| compound | symmetry | method | volume [Å³/atom] |
|---|---|---|---|
| La₂Zr₂BiPb | Imma | DFT-PBEsol | 28.6 |